{"compound": "CuIr", "space_group": "P-6m2, #187", "system": "cell parameters taken from CoCu", "method": "DFT (LDA)", "computed energy gap [eV]": 0.00}
{"compound": "BC8 C", "system": "(110)-plane biaxial strain: +1.2%", "method": "DFT-r2SCAN", "crystal density [g/cm3]": 3.486, "average distance from each atom to its closest neighbor [Å]": 1.455, "minimum first-shell distance around C [Å]": 1.452, "distance from C to its farthest first-shell neighbor [Å]": 1.651, "perpendicular strain ε⊥ along the (110) normal [%]": -0.087, "observed": "unstrained C (graphite, P63/mmc): density 2.27 g/cm³"}
{"compound": "Mg2SiO4", "space_group": "Fd-3m, #227", "method": "DFT-HSE06", "computed lowest direct band-gap energy E_dir [eV]": 6.921, "observed": "Mg2SiO4 (forsterite, Pnma): band gap 8.8 eV (298 K, approximate value)"}
{"compound": "ZrSSe", "system": "sheet", "method": "DFT-r2SCAN", "electron affinity χ [eV]": 5.68}